We ran ωB97X-D3(BJ) on gaseous MnCp(OH)⁺ (quintet, cation of: (cyclopentadienyl)(hydroxo)manganese) and found that its Hirshfeld atomic charge of Mn is 0.64 e, its q$_{Hirshfeld}$(Cp) is 0.48 e, its OH group charge (Hirshfeld) is -0.12 e, its Mn Hirshfeld spin population is 4.01, its total Hirshfeld spin population of the C5H5 fragment is -0.16 and its OH ligand Hirshfeld spin population is 0.16.
When gaseous MnMe(CO)4⁻ (doublet, anion of: tetracarbonyl(methyl)manganese) is calculated with ωB97X-D3(BJ), the Hirshfeld atomic charge of Mn is -0.09 e, the Hirshfeld fragment charge of the CH3 ligand is -0.26 e, the Hirshfeld q$_{min}$(CO ligand) is -0.21 e, the maximum Hirshfeld partial charge among the CO ligands is -0.14 e, the Mn Hirshfeld spin population is 0.67 and the Hirshfeld spin on the Me ligand is 0.03.
We ran ωB97X-D3(BJ) on gaseous MnCp(NH2)⁻ (quintet, anion of: amido(cyclopentadienyl)manganese) and found that its Hirshfeld atomic charge of Mn is -0.01 e, its q$_{Hirshfeld}$(Cp) is -0.58 e, its Hirshfeld charge of the amido ligand is -0.42 e, its Mn Hirshfeld spin population is 3.95, its total Hirshfeld spin population of the C5H5 fragment is 0.04 and its Hirshfeld ρ$_{spin}$(NH2) is 0.01.
When gaseous MnO (name: manganese monoxide) is calculated with ωB97X-D3(BJ), the Hirshfeld atomic charge of Mn is 0.46 e, the Hirshfeld atomic charge of O is -0.46 e, the Mn Hirshfeld spin population is 4.79 and the O Hirshfeld spin population is 0.20.
When gaseous MnCl(CO)4⁺ (sextet, cation of: tetracarbonylchloromanganese) is calculated with ωB97X-D3(BJ), the Hirshfeld atomic charge of Mn is 0.38 e, the Hirshfeld atomic charge of Cl is -0.23 e, the Hirshfeld q$_{min}$(CO ligand) is 0.19 e, the maximum Hirshfeld partial charge among the CO ligands is 0.23 e, the Mn Hirshfeld spin population is 4.53 and the Cl Hirshfeld spin population is 0.21.
We ran ωB97X-D3(BJ) on gaseous MnCl2⁺ (quintet, cation of: manganese dichloride) and found that its Hirshfeld atomic charge of Mn is 0.84 e, its Hirshfeld charge on each Cl atom is 0.08 e, its Mn Hirshfeld spin population is 4.12 and its per-atom Cl Hirshfeld spin population is -0.06.
We ran ωB97X-D3(BJ) on gaseous MnBr(CO)2⁺ (sextet, cation of: bromodicarbonylmanganese) and found that its Hirshfeld atomic charge of Mn is 0.57 e, its Hirshfeld atomic charge of Br is -0.13 e, its net Hirshfeld charge of each carbonyl (CO) ligand is 0.28 e, its Mn Hirshfeld spin population is 4.63, its Br Hirshfeld spin population is 0.21 and its Hirshfeld α − β electron population per carbonyl ligand is 0.08.
When gaseous MnOBr2⁻ (quintet, anion of: dibromooxomanganese) is calculated with ωB97X-D3(BJ), the Hirshfeld atomic charge of Mn is 0.26 e, the Hirshfeld atomic charge of O is -0.41 e, the Hirshfeld charge on each Br atom is -0.42 e, the Mn Hirshfeld spin population is 4.35, the O Hirshfeld spin population is -0.57 and the per-atom Br Hirshfeld spin population is 0.11.
When gaseous MnBr(CO)⁺ (sextet, cation of: bromo(carbonyl)manganese) is calculated with ωB97X-D3(BJ), the Hirshfeld atomic charge of Mn is 0.75 e, the Hirshfeld atomic charge of Br is -0.07 e, the q$_{Hirshfeld}$(CO) is 0.31 e, the Mn Hirshfeld spin population is 4.75, the Br Hirshfeld spin population is 0.19 and the spin population (Hirshfeld) of coordinated CO is 0.07.
When gaseous MnH(CO)⁺ (sextet, cation of: carbonylhydridomanganese) is calculated with ωB97X-D3(BJ), the Hirshfeld atomic charge of Mn is 0.80 e, the Hirshfeld atomic charge of H is -0.09 e, the q$_{Hirshfeld}$(CO) is 0.29 e, the Mn Hirshfeld spin population is 4.95, the H Hirshfeld spin population is 0.00 and the spin population (Hirshfeld) of coordinated CO is 0.05.
We ran ωB97X-D3(BJ) on gaseous MnBr2⁺ (quintet, cation of: manganese dibromide) and found that its Hirshfeld atomic charge of Mn is 0.79 e, its Hirshfeld charge on each Br atom is 0.11 e, its Mn Hirshfeld spin population is 4.62 and its per-atom Br Hirshfeld spin population is -0.31.
We ran ωB97X-D3(BJ) on gaseous Mn(CO)2 (name: dicarbonylmanganese) and found that its Hirshfeld atomic charge of Mn is 0.19 e, its net Hirshfeld charge of each carbonyl (CO) ligand is -0.09 e, its Mn Hirshfeld spin population is 3.24 and its Hirshfeld α − β electron population per carbonyl ligand is -0.12.
We ran ωB97X-D3(BJ) on gaseous MnH(CO)⁻ (quartet, anion of: carbonylhydridomanganese) and found that its Hirshfeld atomic charge of Mn is -0.30 e, its Hirshfeld atomic charge of H is -0.26 e, its q$_{Hirshfeld}$(CO) is -0.44 e, its Mn Hirshfeld spin population is 3.59, its H Hirshfeld spin population is -0.01 and its spin population (Hirshfeld) of coordinated CO is -0.58.
When gaseous MnH(CO)3 (name: tricarbonylhydridomanganese) is calculated with ωB97X-D3(BJ) (remark: a ground state's spin is unsure), the Hirshfeld atomic charge of Mn is 0.09 e, the Hirshfeld atomic charge of H is -0.10 e, the Hirshfeld q$_{min}$(CO ligand) is -0.03 e, the maximum Hirshfeld partial charge among the CO ligands is 0.06 e, the Mn Hirshfeld spin population is 2.12 and the H Hirshfeld spin population is -0.02.